We ran r2SCAN meta-GGA on Zr2KF8 [C2/m, #12] and found that its average volume per atom is 12.6 Å3/atom. We ran r2SCAN meta-GGA on Sn2Ni7Ca3 [R-3m, #166] and found that its average volume per atom is 16.5 Å3/atom. When PdNiY2 [P21/m, #11] is calculated with r2SCAN meta-GGA, the average volume per atom is 21.2 Å3/atom. When Ir4Rh [I4/m, #87] is calculated with r2SCAN meta-GGA, the average volume per atom is 14.1 Å3/atom. When MnYC2 [Cmcm, #63] is calculated with r2SCAN meta-GGA, the average volume per atom is 12.1 Å3/atom. When Cs2KRhF6 [Fm-3m] is calculated with r2SCAN meta-GGA, the average volume per atom is 18.6 Å3/atom. We ran r2SCAN meta-GGA on Pd9Si2 [Pnma, #62] and found that its average volume per atom is 14.6 Å3/atom. We ran r2SCAN+rVV10 on CdN2H6F2 [C2/m, #12] and found that its average volume per atom is 8.5 Å3/atom.